First-principles data

Formula  Space group  System  Functional  Remark  Result
tetragonal CaLi2OSe  No. 123  -  GGA-PBEsol  -  V/N 15.2 Å3/atom
orthorhombic AgCaTe3Y  No. 63  -  r2SCAN+D3(BJ)-ATM  doubtful  direction-averaged optical dielectric constant 8.616; long-wavelength index of refraction (isotropic average) 2.935
Al3GaAs2Sb2  C2  -  r2SCAN meta-GGA  -  V/N 25.9 Å3/atom
AgCuCdSiTe4  I-4  -  GGA-PBEsol  without LO-TO splitting  highest Γ-point phonon frequency 343 cm⁻¹
trigonal CaO3Zn2  No. 157  -  r2SCAN meta-GGA  -  V/N 13.5 Å3/atom
monoclinic CdCu2S2Se2Sn  No. 5  under biaxial strain of -0.75% in the (001) plane  HSE06 hybrid DFT  -  V/N 23.0 Å3/atom
hexagonal CaOSZn  No. 186  -1.5% [11-20] uniaxial strain  SCAN+rVV10  -  strain energy 1.226 meV per atom; applied uniaxial stress (σ > 0 for tension) -1.606 GPa
cubic InIrNiSc  No. 216  -  BLYP  -  heat of formation -0.50 eV atom⁻¹